Calculated properties

Al-doped 4H-SiC (P6₃mc, 1.56% of C sites substituted, 7.6×10²⁰ cm⁻³), periodic array of neutral dopants, site beside 4 Si (hexagonal), at the undoped r2SCAN lattice, site symmetry 3m by DFT (r2SCAN) (remark: not checked against measurements; another form is close in energy, and other methods may prefer it) => mean nearest-neighbor distance of Al 2.204 Å, shortest nearest-neighbor distance of Al 2.195 Å, longest nearest-neighbor distance of Al 2.207 Å, displacement of Al from the lattice site 0.02 Å, magnetic moment per dopant 1 μB, mean nearest-neighbor distance of the replaced atom in the undoped host 1.886 Å
Ge-site-doped SiGe (F-43m) with 8.7×10²⁰ Al atoms per cm³ (3.7% of that sublattice), chemically ordered alloy, ordered neutral dopants, lattice constants fixed at pristine r2SCAN values, dopant site symmetry -43m by DFT (r2SCAN) (remark: not checked against measurements) => mean nearest-neighbor distance of Al 2.413 Å, displacement of Al from the lattice site 0.00 Å, mean nearest-neighbor distance of the replaced atom in the undoped host 2.402 Å